When As4S4 (I-42m, no. 121) (temperature: 600, bands: hse06, doping: 21) is calculated with Boltzmann transport with scattering in proportion to the density of states (r²SCAN's bands fitted to HSE06's, with spin-orbit coupling), the Seebeck coefficient with 10²¹ electrons per cm³ at 600 K, with scattering in proportion to the density of states is 38 μV/K and the Seebeck coefficient with 10²¹ holes per cm³ at 600 K, with scattering in proportion to the density of states is 14 μV/K.